At the DFT (PBEsol) level, a neutral gold vacancy defect (Vac_Au) in Au₃In [Pm3̄m] (32-atom cell) shows a density of states within about 0.4 eV of the Fermi level of 0.348 states/eV per atom.
At the AM05 level, the (001) face of ZnVO₃ [Pnma] (10.1 Å film) (remark: doubtful: it includes the strain energy of another functional's geometry) shows a surface energy of 1.11 J/m².
At the r2SCAN+rVV10 level, V substituting for Ge in CaGeO3 perovskite [Pnma] (1 in 8) (remark: doubtful) shows a theoretical widest gap near the Fermi level of 1.614 eV.
At the DFT (PBEsol) level, the (010) surface of CoRhAs2 [P21/m] (3.5 Å film) shows a surface energy of 0.74 J/m².
At the HSEsol level, iron substituting for vanadium (Fe_V) in MgV₂P₂O₁₀ [C2/m] (1 in 6) shows a theoretical gap between filled and empty levels of 1.656 eV, a net spin moment of the cell of 9 μB and a largest spin moment on one atom of 3.112 μB.
According to r2SCAN meta-GGA, antimony substituting for tin (Sb_Sn) (4-fold site) in Ba₂Ag₄Sn₃Bi [P4̄m2] (1 in 12) has a substitution energy of -0.21 eV.
According to DFT (PBEsol), the (112̄0) face of MgLa₂HfO₆ [R3̄] (8.6 Å film) (remark: doubtful: the reference from which the result counts may be unsound) has a surface energy of 1.13 J/m².
According to HISS, the (100) face of Ti₅Ge [Cmmm] (7.8 Å film) has a theoretical band gap of 0.00 eV.
At the rVV10 level, a sheet of SiSe (silicon monoselenide) [Cmc2₁] (2 layers) shows a mean electron effective mass of 0.35 electron masses.
At the MACE-MPA-0 (machine-learned potential) level, a neutral titanium antisite on the platinum site (Ti_Pt) in TiPtS₄ [P3̄m1] (24-atom cell, from the pure elements) (remark: doubtful: it includes the strain energy of another functional's geometry) shows a formation energy of -2.04 eV.
According to MGGAC, NbNi₄ [Imma] has a density of states within about 0.2 eV of the Fermi level of 0.475 states/eV per atom.
At the r2SCAN meta-GGA level, the (100) face of Rh₂Pt [I4/mmm] (6.8 Å film) shows a work function of 4.75 eV.